{"formula": "cubic BiNiSc", "sg": "F-43m, no. 216", "case": "in the ScNiSb lattice", "xc": "LDA", "maximum site-projected spin moment [μB]": 0.000, "VRH Poisson's ratio": 0.288, "v_L (polycrystal) [km/s]": 5.138, "transverse acoustic velocity v_T in polycrystalline form [km/s]": 2.802, "elastic Debye temperature θ_D [K]": 356.5}
{"formula": "monoclinic V3SnIn2O8", "sg": "Cc, no. 9", "xc": "r²SCAN", "maximum site-projected spin moment [μB]": 2.500}
{"formula": "corundum V2O3", "sg": "R-3c", "case": "-2% biaxial strain in the (10-10) plane", "xc": "PBEsol", "maximum site-projected spin moment [μB]": 0.999, "total energy per atom referenced to zero strain [meV atom⁻¹]": 9.804, "mean in-plane normal stress in the tension-positive convention [GPa]": -7.665, "measured": "unstrained V2O3 (R-3c): ordered moment 1.2 μB (for V)"}
{"formula": "SbFeO2F2", "sg": "C2/c", "xc": "BLYP+U", "maximum site-projected spin moment [μB]": 4.387}
{"formula": "trigonal Ag2Mn2Na3O6", "sg": "P-31m, no. 162", "xc": "PBE+U", "maximum site-projected spin moment [μB]": 3.790}
{"formula": "rhombohedral Co3Li2F8", "sg": "R-3m, no. 166", "xc": "LDA", "maximum site-projected spin moment [μB]": 2.599}
{"formula": "orthorhombic NbHf2VO8", "sg": "Cmm2, no. 35", "xc": "HSE06", "maximum site-projected spin moment [μB]": 1.848}
{"formula": "orthorhombic HfMnO2Br2", "sg": "Pmm2, no. 25", "case": "uniaxial strain ∥ [010]: +3.6%", "xc": "rev-vdW-DF2", "maximum site-projected spin moment [μB]": 4.354, "total energy per atom referenced to zero strain [meV atom⁻¹]": 10.79, "uniaxial normal stress (compression negative) [GPa]": 4.777}
{"formula": "hexagonal MoMnN2", "sg": "P-6m2, no. 187", "case": "under an applied pressure of 6 GPa", "xc": "HSEsol", "maximum site-projected spin moment [μB]": 2.978}
{"formula": "monoclinic V3NbO8", "sg": "Cm, no. 8", "xc": "r²SCAN", "maximum site-projected spin moment [μB]": 1.680}
{"formula": "orthorhombic MnCd2SeTe2", "sg": "Imm2, no. 44", "case": "under biaxial strain of -2% in the (001) plane", "xc": "LDA", "maximum site-projected spin moment [μB]": 4.671}
{"formula": "orthorhombic ordered Ba0.5Sr0.5RuO3", "sg": "Imm2, no. 44", "case": "under biaxial strain of +1% in the (001) plane", "xc": "HSE06", "maximum site-projected spin moment [μB]": 1.120}
{"formula": "orthorhombic CoY3B7", "sg": "Cmcm, no. 63", "xc": "PBE", "maximum site-projected spin moment [μB]": 0.000}
{"formula": "rhombohedral SnNiBr6", "sg": "R3, no. 146", "xc": "r2SCAN0", "maximum site-projected spin moment [μB]": 1.669}
{"formula": "MnZnO3", "sg": "R32", "case": "+1.5% biaxial strain in the (0001) plane", "xc": "PBEsol", "maximum site-projected spin moment [μB]": 2.258, "total energy per atom referenced to zero strain [meV atom⁻¹]": 4.592, "mean in-plane normal stress in the tension-positive convention [GPa]": 5.137}
{"formula": "orthorhombic CoTaSi", "sg": "Pnma, no. 62", "xc": "PBE", "maximum site-projected spin moment [μB]": 0.000}